Calculated properties

HSE06@PBE run on Mg2Hg3STe4 (Cm), on the lattice of Mg2Cd3STe4 finished: calculated band gap = 0.93 eV